First-principles data

With r2SCAN meta-GGA, we obtain for a Zn atom (bonded to 4 O; 2.72 Å from the defect) at interstitial H (charge +1; as a hydroxyl; nearest metals In at 2.5 Å, In at 2.7 Å, In at 2.7 Å, Zn at 2.7 Å and Ga at 2.7 Å) in InGaZnO4 (amorphous, quench rate = 3 K/ps) (remark: such values missed their lab check; a learned potential made the glass; the sign means little, as η is near 1) a C_Q(⁶⁷Zn) of -14.8 MHz and an EFG asymmetry parameter η of 0.92.